Q: What does HSE06 give for the (11-20) surface of Zr4InSiC2 (P-6m2) (6.6 Å film) (remark: doubtful: it includes the strain energy of another functional's geometry)?
A: The surface energy is 2.02 J/m2.

Task: estimate the Stillinger-Weber (force field) result for the (010) surface of Cd3ZnS3Se (Cm) (10.2 Å film).
Answer: surface energy 0.90 J/m2

Task: estimate the HSE06 result for a (110)-oriented surface of La-Zn compound La8Zn (I4/mmm, no. 139) (slab thickness = 22.6 Å) (remark: doubtful: it includes the strain energy of another functional's geometry).
Answer: surface energy 0.72 J/m2

Q: What does r2SCAN+rVV10 give for a (110)-oriented surface of Nb-Ni-Sn compound NbNiSn (F-43m, no. 216) (slab thickness = 12.6 Å)?
A: The surface energy is 1.69 J/m2.

Task: estimate the HISS result for a (010)-oriented surface of yttrium scandium nitride (Y2ScN3) (Immm, no. 71) (slab thickness = 4.8 Å) (remark: doubtful: it includes the strain energy of another functional's geometry).
Answer: surface energy 1.09 J/m2

Q: What does HSEsol give for a (010)-oriented surface of titanium cobalt phosphide (TiCoP) (Pnma, no. 62) (slab thickness = 7.0 Å) (remark: doubtful: it includes the strain energy of another functional's geometry)?
A: The surface energy is 3.19 J/m2.

Task: estimate the PBEsol result for the HfZrCSb (11-20) surface (P-3m1, no. 164) (slab thickness = 6.8 Å).
Answer: surface energy 1.93 J/m2

Task: estimate the MACE-MPA-0+D3(BJ) (machine-learned potential) result for the (010) surface of IrAsTe (Pca21) (12.3 Å film).
Answer: surface energy 1.37 J/m2

Task: estimate the r2SCAN+D3(BJ)-ATM result for a (010)-oriented surface of uranium molybdenum carbide (UMoC2) (Pnma, no. 62) (slab thickness = 7.9 Å).
Answer: surface energy 3.27 J/m2

Q: What does PET-OMat-S (machine-learned potential) give for a (101)-oriented surface of Ti-Nb-Ru compound Ti3Nb2Ru5 (P4/mmm, no. 123) (slab thickness = 9.0 Å)?
A: The surface energy is 2.62 J/m2.

Q: What does MS1 give for a (100)-oriented surface of cadmium mercury sulfide (CdHg2S3) (Cmc21, no. 36) (slab thickness = 18.6 Å) (remark: doubtful: it includes the strain energy of another functional's geometry)?
A: The surface energy is 0.12 J/m2.

Q: What does optB88-vdW give for a (100)-oriented surface of lanthanum palladium nickel germanide (LaPdNiGe2) (P4/nmm, no. 129) (slab thickness = 4.2 Å) (remark: doubtful: it includes the strain energy of another functional's geometry)?
A: The surface energy is 1.35 J/m2.

Task: estimate the HSE06 result for a (100)-oriented surface of Ir-Au-Zn compound IrAu2Zn5 (I4/mmm, no. 139) (slab thickness = 6.0 Å) (remark: doubtful: it includes the strain energy of another functional's geometry).
Answer: surface energy 1.15 J/m2

Task: estimate the PET-OMAD-S (machine-learned potential) result for a (11-20)-oriented surface of Ca-Mg compound Ca5Mg (P-6m2, no. 187) (slab thickness = 7.6 Å).
Answer: surface energy 0.45 J/m2

Q: What does rVV10 give for the ordered Sn0.2Ge0.8Te (010) surface (Cm, no. 8) (slab thickness = 6.3 Å) (remark: doubtful: it includes the strain energy of another functional's geometry)?
A: The surface energy is 0.51 J/m2.

Task: estimate the r2SCAN result for the beta-YF3-type YbF3 (010) surface (slab thickness = 10.1 Å).
Answer: surface energy 0.61 J/m2